DFT-HSE06 predicts that ScFe2CrN (P4/mmm, #123) has a DOS near EF (about ±0.4 eV) of 0.352 states/eV per atom, a spin polarization near the Fermi level of -22.97 % and a maximum spin magnetic moment on a single atom of 2.999 μB.
TPSS predicts that AlB2-type TiB2 (P6/mmm, #191) has a DOS near EF (about ±0.4 eV) of 0.139 states/eV per atom.
vdW-DF-C09 predicts that δ-YH2 (Fm-3m) has a DOS near EF (about ±0.4 eV) of 0.226 states/eV per atom.
DFT-PBEsol predicts that Ta2GeSi3 (P4/nmm) (on the lattice of W2GeSi3) has a DOS near EF (about ±0.4 eV) of 0.270 states/eV per atom.
DFT-r2SCAN gives Mg2Y6Ga3Si (I4mm) (-1.6% biaxial strain in the (001) plane) a DOS near EF (about ±0.4 eV) of 0.588 states/eV per atom, a strain-induced change in total energy of 3.014 meV per atom and an avg. in-plane stress (+ = tension) of -1.082 GPa.
DFT-PBEsol predicts that Co2Ca2CSi (C2/m, #12) has a DOS near EF (about ±0.4 eV) of 0.411 states/eV per atom.
HISS gives Ag3CuAu4Sc4 (I4mm, #107) a DOS near EF (about ±0.4 eV) of 0.272 states/eV per atom and a mixing enthalpy with respect to P4/mmm ScAuAg and P4/mmm ScAuCu of 7.626 meV per atom.
HSE06+D3(BJ) gives Pt5S3Se5Te2 (P3m1) (at 4 GPa) a DOS near EF (about ±0.4 eV) of 0.206 states/eV per atom.